{"compound": "ordered Mg₀.₅Zn₀.₅O", "space_group": "#26", "system": "neutral Mg-site vacancy (V_Mg), cell size N_atoms = 32", "method": "PBE", "average outward breathing displacement of the defect's nearest neighbours [Å]": 0.254, "largest host-atom relaxation distance [Å]": 0.398}
{"compound": "Mo4SeTe7", "space_group": "P3m1", "system": "neutral Te vacancy (site 6 of 7), 36-atom cell", "method": "rev-vdW-DF2", "remark": "doubtful", "average outward breathing displacement of the defect's nearest neighbours [Å]": 0.158, "largest host-atom relaxation distance [Å]": 0.240}
{"compound": "Be2ZnCdO4", "space_group": "Pm", "system": "neutral Be vacancy (site 1 of 2), 32-atom cell", "method": "PBEsol", "average outward breathing displacement of the defect's nearest neighbours [Å]": 0.192, "largest host-atom relaxation distance [Å]": 0.329}
{"compound": "NbS₃TeW", "space_group": "#156", "system": "neutral W on the Nb site (W_Nb), biaxially strained by +0.8% in the (0001) plane (ordered-cell indices), supercell of 24 atoms", "method": "rev-vdW-DF2", "average outward breathing displacement of the defect's nearest neighbours [Å]": -0.040, "largest host-atom relaxation distance [Å]": 0.042}
{"compound": "barium strontium titanium oxide Ba₂SrTi₃O₉", "space_group": "#99", "system": "neutral Ba-site vacancy (V_Ba) (site 1 of 2), cell size N_atoms = 30", "method": "PBEsol", "average outward breathing displacement of the defect's nearest neighbours [Å]": 0.021, "largest host-atom relaxation distance [Å]": 0.103}
{"compound": "tetragonal silver indium diselenide", "system": "neutral Se on the Ag site (Se_Ag), cell size N_atoms = 32", "method": "r2SCAN", "average outward breathing displacement of the defect's nearest neighbours [Å]": 0.081, "largest host-atom relaxation distance [Å]": 0.792}
{"compound": "cubic silicon diarsenide", "system": "neutral Si-site vacancy (V_Si), cell size N_atoms = 24", "method": "PBE", "average outward breathing displacement of the defect's nearest neighbours [Å]": -0.114, "largest host-atom relaxation distance [Å]": 0.124}
{"compound": "LaGaTe3", "space_group": "P3m1", "system": "neutral La vacancy, 35-atom cell", "method": "PBE+D3(BJ)", "average outward breathing displacement of the defect's nearest neighbours [Å]": -0.377, "largest host-atom relaxation distance [Å]": 0.871}
{"compound": "SrAl4", "space_group": "I4/mmm", "system": "neutral Sr vacancy, 25-atom cell", "method": "PBE", "average outward breathing displacement of the defect's nearest neighbours [Å]": -0.017, "largest host-atom relaxation distance [Å]": 0.059}
{"compound": "niobium tungsten selenide NbWSe₄", "space_group": "#187", "system": "neutral Nb on the W site (Nb_W), cell size N_atoms = 24", "method": "r2SCAN+D3(BJ)", "average outward breathing displacement of the defect's nearest neighbours [Å]": 0.032, "largest host-atom relaxation distance [Å]": 0.032}
{"compound": "lead titanium oxide", "space_group": "#99", "system": "neutral Pb-site vacancy (V_Pb), cell size N_atoms = 30", "method": "LDA", "average outward breathing displacement of the defect's nearest neighbours [Å]": 0.191, "largest host-atom relaxation distance [Å]": 0.544}
{"compound": "intermetallic TiRuIrAl", "space_group": "#99", "system": "neutral Ru on the Ir site (Ru_Ir), cell size N_atoms = 32", "method": "PBEsol", "average outward breathing displacement of the defect's nearest neighbours [Å]": -0.008, "largest host-atom relaxation distance [Å]": 0.019}
{"compound": "titanium chromium carbide TiCrC₂", "space_group": "#166", "system": "neutral Cr-site vacancy (V_Cr), cell size N_atoms = 28", "method": "r2SCAN", "average outward breathing displacement of the defect's nearest neighbours [Å]": 0.032, "largest host-atom relaxation distance [Å]": 0.086}
{"compound": "niobium disilicide", "space_group": "#153", "system": "neutral Si-site vacancy (V_Si), cell size N_atoms = 27", "method": "PBEsol", "average outward breathing displacement of the defect's nearest neighbours [Å]": -0.024, "largest host-atom relaxation distance [Å]": 0.093}
{"compound": "cubic Laves phase Al₂Lu", "space_group": "#227", "system": "neutral Lu-site vacancy (V_Lu), cell size N_atoms = 24", "method": "r2SCAN", "average outward breathing displacement of the defect's nearest neighbours [Å]": 0.011, "largest host-atom relaxation distance [Å]": 0.167}
{"compound": "BiSbSeTe₂", "space_group": "#1", "system": "neutral Te-site vacancy (V_Te) (site 3 of 4), cell size N_atoms = 30", "method": "PBEsol", "average outward breathing displacement of the defect's nearest neighbours [Å]": -0.083, "largest host-atom relaxation distance [Å]": 0.327}